First-principles data

| formula | symmetry | functional | net spin moment [μB/atom] |
|---|---|---|---|
| ScKr₂F₇ | P4mm | r²SCAN | 0.00 |